When the Cu1 In3 P2 Te2 (001) surface (space group P-4m2) (terminated by a half layer of Cu over Te) is calculated with r²SCAN+rVV10, the outer atoms move out from slab middle (Cu) is -1.35 Å.
When the Ca4 Ge1 N4 (10-1) surface (space group P21/c) (terminated by Ge over N) is calculated with DFT-r2SCAN, the outer atoms move out from slab middle (Ge) is -0.36 Å.
When the B2 LaAg (111) surface (terminated by a half layer of Ag over La) is calculated with DFT-r2SCAN, the outer atoms move out from slab middle (Ag) is -0.51 Å.
When the (110) surface of ZrRuIrGa (space group F-43m) (ending in ZrRuIrGa over ZrRuIrGa) is calculated with DFT-r2SCAN, the outer atoms move out from slab middle (Zr) is 0.08 Å, the outer atoms move out from slab middle (Ru) is -0.12 Å, the outer atoms move out from slab middle (Ir) is -0.14 Å and the outer atoms move out from slab middle (Ga) is 0.11 Å.
We ran DFT-r2SCAN on the Sc5 Si1 Sn3 (10-11) surface (space group P63/mcm) (terminated by a half layer of Sc2Si over Sn) and found that its outer atoms move out from slab middle (Si) is -0.01 Å.
We ran DFT-r2SCAN on the Ga1 Ge2 Mg6 (001) surface (space group Immm) (terminated by Mg2Ge over Mg2Ga) and found that its outer atoms move out from slab middle (Mg) is -0.07 Å and its outer atoms move out from slab middle (Ge) is -0.03 Å.
We ran DFT-r2SCAN on the Ca1 In1 Pd1 (100) surface (space group Pnma) (terminated by Ca over In) and found that its outer atoms move out from slab middle (Ca) is -0.20 Å.
When the Ba1 Pd3 Sn2 (10-10) surface (space group P6mm) (terminated by a half layer of BaPd over Sn) is calculated with DFT-r2SCAN, the outer atoms move out from slab middle (Pd) is -0.34 Å and the outer atoms move out from slab middle (Ba) is -0.14 Å.
We ran DFT-r2SCAN on the (10-11) surface of Fe3Rh4Zn (space group R-3m) (ending in half a plane of Zn over Rh) and found that its outer atoms move out from slab middle (Zn) is -0.12 Å.
We ran DFT-r2SCAN on the Li16 N8 O1 Ta2 (10-17) surface (space group R-3) (terminated by N (out of LiTaN2) over Li, a half layer of Li, a half layer of Li, N, LiTaN (out of LiTaN2) and 2 Li) and found that its outer atoms move out from slab middle (N) is -0.23 Å.
We ran DFT-r2SCAN on the Ta1 W1 (011) surface (space group Imma) (terminated by Ta over W) and found that its outer atoms move out from slab middle (Ta) is -0.14 Å.
When the monoclinic FeGe (010) surface (terminated by FeGe over FeGe) is calculated with DFT-r2SCAN, the outer atoms move out from slab middle (Fe) is -0.07 Å.
When the K3Zr(SO4)F5·H2O (011) surface (space group P21/c) (terminated by H over K2F2 (out of K2O2F3), F (out of FH), O, a half layer of Zr2H2, F, K, H (out of FH), O2F (out of K2O2F3), FH and O) is calculated with DFT-r2SCAN, the outer atoms move out from slab middle (H) is -1.11 Å.
When the Ge4 La3 Pd4 (114) surface (space group Immm) (terminated by Ge over Ge and LaPd) is calculated with DFT-r2SCAN, the outer atoms move out from slab middle (Ge) is -0.17 Å.
When the Al1 O8 Sr4 Ta1 (111) surface (space group Cmmm) (terminated by a half layer of O over 2 Sr) is calculated with DFT-r2SCAN, the outer atoms move out from slab middle (O) is -0.02 Å.
When the Ba1 C2 (111) surface (space group C2/c) (terminated by C over Ba) is calculated with DFT-r2SCAN, the outer atoms move out from slab middle (C) is -0.29 Å.
We ran DFT-r2SCAN on the Mo9 Se11 (10-11) surface (space group P63/m) (terminated by Se (out of MoSe) over Se, Mo (out of MoSe) and 2 Se) and found that its outer atoms move out from slab middle (Se) is 0.01 Å.
We ran r²SCAN+U on the (001) surface of Ba2VO4 (space group I4/mmm) (ending in BaO over VO2) and found that its outer atoms move out from slab middle (Ba) is -0.02 Å and its outer atoms move out from slab middle (O) is -0.03 Å.
When the Te2 Y1 (001) surface (space group P4/nmm) (terminated by a half layer of Te over Y) is calculated with r²SCAN+rVV10, the outer atoms move out from slab middle (Te) is -0.06 Å.
When the Hg1 Mg3 S4 (110) surface (space group Pmn21) (terminated by HgS over MgS) is calculated with DFT-r2SCAN, the outer atoms move out from slab middle (S) is 0.08 Å and the outer atoms move out from slab middle (Hg) is -0.44 Å.
We ran DFT-r2SCAN on the (010) surface of Ag3SnP7 (space group P21/m) (ending in half a plane of AgSnP over Ag) and found that its outer atoms move out from slab middle (Sn) is -0.42 Å, its outer atoms move out from slab middle (P) is -0.10 Å and its outer atoms move out from slab middle (Ag) is -0.37 Å.
When the Ga2 Pu1 (10-11) surface (space group P6/mmm) (terminated by Ga over Pu) is calculated with DFT-r2SCAN, the outer atoms move out from slab middle (Ga) is -0.15 Å.
We ran DFT-r2SCAN on the Ge1 La1 Ru1 (001) surface (space group P4/nmm) (terminated by La over Ge) and found that its outer atoms move out from slab middle (La) is -0.08 Å.
We ran DFT-r2SCAN on the La3 Pd4 (11-20) surface (space group R-3) (terminated by a half layer of Pd over La, Pd, La, Pd, La, 2 Pd, La and Pd) and found that its outer atoms move out from slab middle (Pd) is -0.75 Å.